With DFT-r2SCAN, we obtain for tetragonal YFe2Si2 (space group I4/mmm) a log moment slope with log volume of 0.69 and a hydrostatic bulk modulus of 127 GPa.

Calculations on MnAl4 (space group Cm) with DFT-r2SCAN yield an elastic constant (C11) of 211 GPa, an elastic constant (C12) of 52.4 GPa, an elastic constant (C13) of 29.7 GPa, an elastic constant (C22) of 180 GPa, an elastic constant (C23) of 36.0 GPa and an elastic constant (C33) of 207 GPa.

With DFT-r2SCAN, we obtain for tetragonal LaNi2Ge3 (space group I4/mmm) a states at the Fermi level per eV per atom of its element (La 5d) of 0.68, a states at the Fermi level per eV per atom of its element (La 4f) of 0.086, a states at the Fermi level per eV per atom of its element (Ni 3d) of 0.59, a states at the Fermi level per eV per atom of its element (Ge 4s) of 0.035 and a states at the Fermi level per eV per atom of its element (Ge 4p) of 0.29.

With DFT-r2SCAN, we obtain for tetragonal Ta4Nb5Au (space group P4/mmm) a permittivity at 633 nm (ε1) of -8.1 and a permittivity at 633 nm (ε2) of 18.